Calculated properties

We ran DFT-r2SCAN on Ga4O3(BO3)2 in C2/m and found that its ΔHf is -2.18 eV atom⁻¹.
When KMnTc2O8 in P-3m1, trigonal is calculated with DFT-r2SCAN, the total magnetic moment per atom is 0.33 μB per atom.
When BaTiIrO6 in P312, trigonal is calculated with DFT-r2SCAN, the unsigned quadrupole coupling constant (QCC) of Ti is 4.68 MHz, the highest nuclear quadrupole resonance frequency of titanium is 1.00 MHz, the Vzz(O) is 6.74 ×10²¹ V/m², the asymmetry parameter η of the O EFG tensor is 0.29, the unsigned quadrupole coupling constant (QCC) of O is 4.17 MHz and the highest nuclear quadrupole resonance frequency of oxygen is 1.23 MHz.
When ScSeS in C2/m, monoclinic is calculated with DFT-r2SCAN, the me* is 0.56 m0.
We ran DFT-r2SCAN on TiRu4Al3 in I4/mmm, tetragonal and found that its ΔHf is -0.79 eV atom⁻¹.
When Ce2TiReN6 in P2_1/c, monoclinic is calculated with DFT-r2SCAN, the unscreened intraband plasma energy is 2.59 eV, the smallest principal Drude plasma energy ħω_p is 2.32 eV, the lowest bulk plasmon energy is 13.90 eV, the fraction of incident sunlight absorbed by an opaque specimen is 55 %, the light transmittance τv of a 10 nm layer is 26 % and the spectral width of the indefinite-permittivity range is 0.00 eV.
We ran DFT-r2SCAN on MgRuBi in I4/mmm and found that its volume per atom is 20.7 Å³ per atom.
We ran DFT-r2SCAN on KSc2InS4 in P-6m2 and found that its volume per atom is 22.8 Å³ per atom.
When BaMg5Sn2 in Immm, orthorhombic is calculated with DFT-r2SCAN, the worst-axis ρ0λ is 67.4 ×10⁻¹⁶ Ω m².
We ran r2SCAN+rVV10 shifted to the HSE06 gap on C8H13Cl2N5O4Zn in P-1 and found that its n(589 nm) at 37° from the a axis is 1.57, its refractive index n at 25° from [010] (λ = 589 nm) is 1.82 and its refractive index n for 589 nm light polarised at 46° to the c axis is 1.86.
When K2ThS3 in C2/m, monoclinic is calculated with r2SCAN+rVV10, the sulfur 3p band centre (filled states only, valence band top at zero) is -0.89 eV.
We ran r2SCAN+U on MgTi4O8 in P1, triclinic and found that its density is 3.64 g/cm^3.
When Nb7Mo5 in Cmmm, orthorhombic is calculated with DFT-r2SCAN, the ΔHf is -0.08 eV atom⁻¹.
We ran r2SCAN+rVV10 on NaLiCeCl6 in P-31c, trigonal and found that its ΔHf is -2.22 eV atom⁻¹.
We ran DFT-r2SCAN on Mn5S6 in C2/m and found that its mean Bader atomic volume of manganese is 10.6 Å³ and its mean Bader atomic volume of sulfur is 23.7 Å³.
We ran r2SCAN shifted to the HSE06 gap on TlNpO3(TeO3) in P1, triclinic and found that its theoretical absorption onset energy minus bandgap is 0.08 eV, its direct optical absorption onset E_onset at 10 μm⁻¹ is 3.37 eV, its direct-transition absorption coefficient α(589 nm) is 0.00 per μm and its ideal solar cell efficiency for a 0.5 μm thick absorber with direct absorption only is 7.0 %.